Calculated properties

Calculations on SnRhHf [P-62c] with DFT (r2SCAN) yield a volume of 18.6 Å³/atom.

Calculations on Sc(OH)2Br [C2/m] with DFT (r2SCAN) yield a formation energy per atom of -2.05 eV atom⁻¹.

With r2SCAN+U, we obtain for MnCoBa2O6 [Cmc2_1] a theoretical density of 6.37 g cm⁻³ and an energy relative to the most stable decomposition products of 54 meV per atom.

Calculations on LaRb3I2Br4 [R-3m] with HSEsol yield a magnetization M of 0.00 μB/atom.

With r2SCANh, we obtain for Ru2CsSe3 [Cmcm] a maximum local magnetic moment of 0.69 μ_B and a saturation magnetization of 0.00 T.

With DFT (r2SCAN), we obtain for NiZrB4 [Cmmm] a formation energy per atom of -0.60 eV atom⁻¹.

Calculations on ordered Be3As1.5P0.5 [C2] with DFT (r2SCAN) yield a magnetization M of 0.00 μB/atom.

With hybrid DFT (HSE06), we obtain for CsCuAu2S2 [C2/m] a calculated min. direct gap of 2.53 eV.

Calculations on PtSr2O [R-3m] with hybrid DFT (HSE06) yield a formation energy per atom of -1.56 eV atom⁻¹.

With DFT (r2SCAN), we obtain for CuRbF4 [I4/mcm] (nonmagnetic calculation) a volume of 17.1 Å³/atom.

With DFT (r2SCAN), we obtain for Ta2UN2 [R-3m] a maximum local magnetic moment of 1.62 μ_B, a saturation magnetization of 0.36 T, an absolute spin polarisation at the Fermi level of 35 % and a ferromagnetic stabilization energy relative to the lowest competing magnetic order of 131 meV per magnetic atom.

Calculations on barium titanium oxide [P-3m1] with DFT (r2SCAN) yield a magnetization M of 0.00 μB/atom.

With PBE+U linear response, we obtain for Rb2NiF4 [I4/mmm] (transition: Néel) a linear-response Curie–Weiss temperature ΘCW of -175 K, a magnon band width W_mag (linear-response method) of 46 meV and a linear-response magnon speed of 20.2 km s⁻¹.

With r2SCAN+rVV10, we obtain for tin dibromide [I4_1/amd] a formation energy per atom of -0.76 eV atom⁻¹. When SnBr2 (Pnma) is measured, the formation enthalpy is -63.6 kcal/mol (single crystal, 298 K).

Calculations on PtMo5B2 [I4/mcm] with DFT (PBE) yield a G-modulus of 115 GPa and a Young's modulus of 303 GPa.

With r2SCANh, we obtain for defect chalcopyrite HgGa2S4 [I-4] a calculated E_gap of 2.67 eV. Experimentally, HgGa2S4 (I-4) has a band gap of 2.84 eV (300 K, same data interpreted as direct gap, unpolarized, optical measurements).

Calculations on BiTiLu [I4/mmm] with DFT (r2SCAN) yield a maximum local magnetic moment of 1.51 μ_B, a saturation magnetization of 0.00 T, an absolute spin polarisation at the Fermi level of 0.0 % and a ferromagnetic stabilization energy relative to the lowest competing magnetic order of -60 meV per magnetic atom.

Calculations on POCl5 [R3m] with r2SCAN+D4 yield a volume of 26.5 Å³/atom.

With DFT (PBE), we obtain for Cs2TlMnF6 [Fm-3m] a maximum local magnetic moment of 3.19 μ_B, a saturation magnetization of 0.23 T, an absolute spin polarisation at the Fermi level of 100 % and a ferromagnetic stabilization energy relative to the lowest competing magnetic order of 3 meV per magnetic atom.

Calculations on CrMnS2 [Pmc2_1] with r2SCAN+rVV10 yield a theoretical density of 3.52 g cm⁻³, an energy relative to the most stable decomposition products of 164 meV per atom, a cohesive energy per atom of 4.19 eV atom⁻¹ and a D(EF) of 0.43 per eV per atom.

Calculations on Mo2FeO7 [P2_1/c] with r2SCAN+U yield a magnetization M of 0.00 μB/atom.

Calculations on VOF2 [Fdd2] with DFT (PBE) yield a volume of 17.2 Å³/atom.

Calculations on Lu2Cr4Al3C3 [C2/m] with DFT (r2SCAN) yield a G-modulus of 113.2 GPa and a Young's modulus of 270 GPa.

With DFT (r2SCAN), we obtain for ordered Cs0.5K0.5TaO3 [C2/m] a B0 of 62 GPa.

Calculations on GeVF6 [R-3] with r2SCAN+U (remark: the magnetic order is undecided) yield a magnetization M of 0.38 μB/atom.

Calculations on Fe2LaAsN [Cmcm] with DFT (r2SCAN) yield a formation energy per atom of -0.80 eV atom⁻¹.

With DFT (r2SCAN), we obtain for BiAu4Ce [P6_3mc] a theoretical density of 14.31 g cm⁻³, an energy relative to the most stable decomposition products of 37 meV per atom, a cohesive energy per atom of 3.79 eV atom⁻¹ and a D(EF) of 0.15 per eV per atom.

With DFT (r2SCAN), we obtain for EuHfZr2N4 [R-3m] a G-modulus of 149 GPa and a Young's modulus of 362 GPa.

Calculations on TiKTe2 [P-6m2] with DFT (r2SCAN) (remark: the magnetic order is undecided) yield a maximum local magnetic moment of 0.91 μ_B, a saturation magnetization of 0.00 T and a ferromagnetic stabilization energy relative to the lowest competing magnetic order of -1 meV per magnetic atom.

With r2SCAN+U, we obtain for Co4O5 [C2/m] a volume of 10.4 Å³/atom.

With DFT (LDA), we obtain for Fe4Hf3Ge4 [Immm] a volume of 14.0 Å³/atom.

With r2SCAN+rVV10, we obtain for Sr2Bi [I4/mmm] a theoretical density of 5.49 g cm⁻³, an energy relative to the most stable decomposition products of 25 meV per atom, a cohesive energy per atom of 3.09 eV atom⁻¹ and a D(EF) of 0.29 per eV per atom. When it is measured, the density is 5.75 g/cm³ (La2Sb type, X-ray diffraction).